Task: estimate the PBEsol result for Ca₂Sr₂Sb₂O [No. 44].
Answer: hole effective mass (harmonic mean over directions) 0.263 m0, modulus of rigidity (Hill average) 28.62 GPa and E_VRH 70.59 GPa